GGA-PBEsol predicts that neutral silver on the copper site in AgCuIn4 (space group Cccm) (vs. pure elements, 36 atoms/cell) has an E_form of -0.12 eV. PET-MAD-S 1.6 (machine-learned potential) predicts that neutral interstitial gallium in Ga7PdY2 (space group P4mm) (vs. pure elements, 30 atoms/cell) has an E_form of 2.35 eV.